Simulation summary

Task: estimate the r2SCAN on r2SCAN+rVV10 geometries result for a Cl atom (in Cl3MoO; bonded to Mo, and to 2 Rh of the surface) of the adsorbed product of the step MoOCl4 → MoOCl3* + Cl* on bare Rh(111) surface (at a coverage of 1.01/nm²) (remark: the product may have lower forms).
Answer: ground-state QTAIM charge of Cl -0.47 e, Cl Bader charge (core-hole state, incl. hole charge) -0.03 e and number of electrons gained by the adsorbate on core-hole formation from Bader analysis, which overestimates the charge transfer 0.69

Task: estimate the r2SCAN on r2SCAN+rVV10 geometries result for a Cl atom (bonded to Hf, and to 2 La of the surface) of intact adsorbed HfCl4 on clean hexagonal La2O3(0001) (at a coverage of 0.83/nm²) (remark: a little less sure, as it converged slowly).
Answer: Cl Bader charge (core-hole state, incl. hole charge) 0.01 e and number of electrons gained by the adsorbate on core-hole formation from Bader analysis, which overestimates the charge transfer 0.14

Task: estimate the r2SCAN on r2SCAN+rVV10 geometries result for a Cl atom (in C6H18BiClSbSi2; bonded to Bi; accepting an H bond from O) of the adsorbed product of the step O-BiCl2* + Sb(SiMe3)3 → O-BiCl(Sb(SiMe3)2)* + SiMe3Cl (earlier: BiCl3 binds at O-H and loses Cl as HCl) on silanol-terminated SiO2 (α-cristobalite, (101) face) with 4.9 single ≡Si–OH sites per nm² (at a coverage of 0.61/nm²) (remark: the product may have lower forms; less sure, as electrons probably drifted into a level that the hole pulls down).
Answer: Cl Bader charge (core-hole state, incl. hole charge) 0.05 e and number of electrons gained by the adsorbate on core-hole formation from Bader analysis, which overestimates the charge transfer 0.14

Q: What does r2SCAN on r2SCAN+rVV10 geometries give for a Cl atom (in Cl4Ta; bonded to Ta; one of 2 alike) of the adsorbed product of the step O-H* + TaCl5 → O-TaCl4* + HCl on amorphous HfO2 bearing 6.7 OH groups per square nanometer (at a coverage of 0.84/nm²) (remark: one small patch, and a learned potential made the glass; the product may have lower forms)?
A: The ground-state QTAIM charge of Cl is -0.53 e, the Cl Bader charge (core-hole state, incl. hole charge) is 0.12 e, the number of electrons gained by the adsorbate on core-hole formation from Bader analysis, which overestimates the charge transfer is 0.24 and the spread of initial-state Cl 2p3/2 binding-energy shifts over like sites (maximum minus minimum) is 0.06 eV.